DFT (r2SCAN) gives Cu substituting for Ni (next to 3 Co, 2 Fe and 7 Ni) in FeCo7Ni4 in Cm (1 in 12) an average DOS within approximately ±0.4 eV of the Fermi level of 0.889 states/eV per atom, a spin polarisation of the electronic states near the Fermi level of -67.07 %, a net μ_spin per cell of 55.03 μ_B and a highest spin magnetic moment among all atomic sites of 2.955 μ_B.

hybrid DFT (HSE06) gives the Ca-Ag-Pd-Zn compound Ca4Ag3PdZn2 in C2 a calculated electronic band gap of 0.00 eV.

DFT (LDA) predicts that a neutral indium vacancy (site 1 of 5) in indium aluminum arsenide (In5Al3As8) in Pm (vs. pure elements, 32 atoms/cell) (remark: doubtful) has a formation energy of 3.11 eV.

DFT (r2SCAN) predicts that a cadmium dopant on a silver site in silver gold gallium selenide (AgAuGa2Se4) in I-4 (1 in every 5 substituted) has an energy of substitution of 0.09 eV.